Q: What does HSE06 give for Ca2ThTe2S2 (Cmmm, #65)?
A: The calculated band gap is 1.36 eV.

Q: What does r2SCAN give for Sr2CaO2ClBr (I4mm)?
A: The volume is 21.2 Å³/atom.

Task: estimate the r2SCAN+D3(BJ) result for NbW3S8 (R-3m).
Answer: calculated band gap 0.00 eV

Q: What does HSE06 give for B2NP (P-4m2, #115)?
A: The calculated band gap is 2.15 eV.

Q: What does HSE06 give for Mg2AuGaSe4 (I-42m, #121) (under 8 GPa)?
A: The lowest optical phonon at the zone centre (negative if imaginary) is -28.98 cm⁻¹.

Q: What does HISS give for CuAlGaS3Br (Cm, #8)?
A: The calculated band gap is 3.06 eV.

Q: What does r2SCAN-L give for Ba2V2O7 (C2/m, #12) (remark: doubtful)?
A: The electron effective mass is 2.71 m_e.

Q: What does r2SCAN give for Ni2Cu2Ge (P-3m1, #164) (same cell size and shape as Ni2Zn2Ge)?
A: The mean distance to the nearest neighbour is 2.411 Å and the mean distance from the Cu site to its 8 nearest neighbours is 2.567 Å.

Q: What does LDA give for GaAlTe3 (R3c, #161)?
A: The lowest optical phonon at the zone centre (negative if imaginary) is 53.52 cm⁻¹.

Q: What does MS-B86bl give for BaCaMo4O8 (Amm2, #38) (+3.6% strain applied along the [001] axis)?
A: The density of states within about 0.4 eV of the Fermi level is 0.307 states/eV per atom.

Task: estimate the r2SCAN result for α-LaS2 (remark: without LO-TO splitting).
Answer: highest zone-center phonon 423 cm-1

Q: What does r2SCAN+D3(BJ)-ATM give for RbBrF6 (R-3m, #166) (+3% (10-10) biaxial strain)?
A: The energy relative to the unstrained cell is 3.380 meV/atom and the mean in-plane stress, positive in tension is 1.024 GPa.

Task: estimate the r2SCAN+rVV10 result for FrCuS (Cmcm, #63).
Answer: calculated smallest direct gap 1.677 eV

Task: estimate the HSE06 result for ZrSi2C3 (Imm2) (+1.5% uniaxial strain along [010]).
Answer: lattice constant a 3.209 Å, lattice constant b 10.06 Å, lattice constant c 4.503 Å, density 4.190 g/cm³, mean distance to the nearest neighbour 1.930 Å and shortest distance from C to its first shell of neighbours 1.877 Å

Task: estimate the LDA result for D019 MoIr3 (+0.75% (0001) biaxial strain).
Answer: calculated band gap 0.00 eV

Task: estimate the r2SCAN+D3(BJ) result for In3As2 (R-3m, #166).
Answer: density of states within about 0.2 eV of the Fermi level 0.285 states/eV per atom